Crystal & Symmetry & Method & Result & lab value \\
\hline
Ti$_{3}$Ir$_{3}$Al$_{2}$ & R$\bar{3}$m, No. 166 & r2SCAN & density 10.84 g/cm³; energy above competing phases 252 meV/atom; cohesive energy 6.06 eV/atom; states at Fermi level 1.00 per eV per atom & - \\
ZnBe$_{3}$Te$_{4}$ & I$\bar{4}$2m, No. 121 & r2SCAN & density 5.21 g/cm³; energy above competing phases 10 meV/atom; cohesive energy 3.22 eV/atom & - \\
Hf$_{4}$BN$_{2}$ & C2/m, No. 12 & r2SCAN & density 12.72 g/cm³; energy above competing phases 62 meV/atom; cohesive energy 7.27 eV/atom; states at Fermi level 0.30 per eV per atom & - \\
Fe7Os & Im-3m & r2SCAN & density 9.88 g/cm³; energy above competing phases 43 meV/atom; cohesive energy 5.05 eV/atom; states at Fermi level 0.92 per eV per atom & - \\
Sc$_{2}$SnO & P6$_{3}$/mmc, No. 194 & r2SCAN+rVV10 & density 5.65 g/cm³; energy above competing phases 194 meV/atom; cohesive energy 5.57 eV/atom; states at Fermi level 0.43 per eV per atom & - \\
As$_{2}$SeS$_{2}$ & R$\bar{3}$m, No. 166 & r2SCAN+D4 & density 4.55 g/cm³; energy above competing phases 127 meV/atom & - \\
Hf2Ta3Si4 & P21/c & r2SCAN & density 11.50 g/cm³; energy above competing phases -62 meV/atom; cohesive energy 6.94 eV/atom; states at Fermi level 0.29 per eV per atom & - \\
Pb$_{2}$CdTeO$_{6}$ & C2/c, No. 15 & r2SCAN+rVV10 & density 8.95 g/cm³; energy above competing phases -6 meV/atom; cohesive energy 4.05 eV/atom & Pb2CdTeO6 (monoclinic): density 8.932 g/cm³ (calculated from X-ray cell) \\
chalcopyrite MgSnP$_{2}$ & - & r2SCAN+rVV10 & density 3.44 g/cm³; energy above competing phases -3 meV/atom; cohesive energy 3.50 eV/atom & - \\
ScCrGe2 & Pbam & r2SCAN & density 6.02 g/cm³; energy above competing phases -26 meV/atom; cohesive energy 4.33 eV/atom; states at Fermi level 0.37 per eV per atom & - \\
YTi$_{2}$N$_{2}$ & Immm, No. 71 & r2SCAN & density 5.13 g/cm³; energy above competing phases 38 meV/atom; cohesive energy 6.23 eV/atom; states at Fermi level 0.54 per eV per atom & - \\
KNdTe$_{2}$ & R$\bar{3}$m, No. 166 & r2SCAN+rVV10 & density 4.92 g/cm³; energy above competing phases -135 meV/atom & - \\
germanium & - & r2SCAN & density 5.28 g/cm³; energy above competing phases 1 meV/atom; cohesive energy 3.88 eV/atom & density 5.32 g/cm³ (diamond, 298 K), cohesive energy 372 kJ/mol (diamond structure) \\
Ba4Cu & Cmce & optB86b-vdW & density 4.04 g/cm³; energy above competing phases 48 meV/atom; states at Fermi level 1.31 per eV per atom & - \\
Na$_{2}$CuP & Cmcm, No. 63 & r2SCAN+rVV10 & density 3.05 g/cm³; energy above competing phases -39 meV/atom; cohesive energy 2.94 eV/atom & - \\
inverse Heusler Fe$_{2}$NiGa & - & r2SCAN & density 8.52 g/cm³; energy above competing phases 28 meV/atom; cohesive energy 4.39 eV/atom; states at Fermi level 0.41 per eV per atom & - \\